{"formula": "cubic BaZrO3", "sg": "Pm-3m", "case": "initialized in the R3m phase", "xc": "DFT-PBEsol", "B0 [GPa]": 163}